DFT results

With r²SCAN, we obtain for Hf5TiS6 [P-62m, #189] (under biaxial strain of +2% in the (0001) plane) an electronic DOS in a window of about ±0.4 eV centered on the Fermi energy of 0.133 states/eV per atom, an E(ε) − E(0) of 11.44 meV atom⁻¹ and an average in-plane stress (tensile positive) of 5.318 GPa.
With HSE06, we obtain for Fe3N2 [I4/mmm, #139] (remark: not the ground state) an electronic DOS in a window of about ±0.4 eV centered on the Fermi energy of 0.326 states/eV per atom and a largest atomic spin magnetic moment of 3.767 μB.
Experiment gives FeSn2 (tetragonal, I4/mcm) an ordered moment of 1.6 μB (for Fe, neutron diffraction). Calculations on iron distannide [P4/mmm, #123] with optB88-vdW yield an electronic DOS in a window of about ±0.4 eV centered on the Fermi energy of 0.766 states/eV per atom, a spin polarization P close to the Fermi level of -45.34 % and a largest atomic spin magnetic moment of 1.870 μB.
With SG4, we obtain for Zr5ScRu2Pt4 [I4mm, #107] an electronic DOS in a window of about ±0.4 eV centered on the Fermi energy of 0.707 states/eV per atom and an energy relative to the composition-weighted average of Sc3RuPt2 and Zr3RuPt2 in their P4/mmm forms of -1.945 meV atom⁻¹.
With r²SCAN, we obtain for La3Y2LuSb3Bi3 [Cm, #8] an electronic DOS in a window of about ±0.4 eV centered on the Fermi energy of 0.125 states/eV per atom.
Calculations on Ti4S5Te3 [P3m1] (-1.2% uniaxial strain along [11-20]) with rVV10 yield an electronic DOS in a window of about ±0.4 eV centered on the Fermi energy of 0.552 states/eV per atom, an E(ε) − E(0) of 0.843 meV atom⁻¹ and a uniaxial tensile stress (negative in compression) of -0.914 GPa.
With optPBE-vdW, we obtain for NbOsRh2 [C2/m, #12] an electronic DOS in a window of about ±0.4 eV centered on the Fermi energy of 0.756 states/eV per atom.
Calculations on Ba2IrAgN [P4/mmm] with LAK yield an electronic DOS in a window of about ±0.4 eV centered on the Fermi energy of 0.376 states/eV per atom.